Calculated properties

crystal & symmetry & system & method & remark & computed ε(lowest unoccupied) − ε(highest occupied) [eV] \\
\hline
graphite (C) & P6$_{3}$/mmc, #194 & neutral single vacancy (site 1 of 2), +3% biaxial strain in the (0001) plane, 48-atom supercell & LDA & doubtful: the moment doesn't fit the electron count, so bands are partly filled on this k-mesh & 0.000 \\